Simulation summary

With LDA, we obtain for AlNi3Te4Br4 (space group P1) (remark: doubtful: it includes the strain energy of another functional's geometry) a NiTeBr–AlTeBr mixing energy (C2/m endmembers as reference) of 5.753 meV per atom.